Computed values

According to r²SCAN with HSE06 band edges, Ni on Sc's site in pyrochlore Sc2Si2O7 (Fd-3m) has an emission width at 300 K (electron capture at charge 0) of 0.60 eV.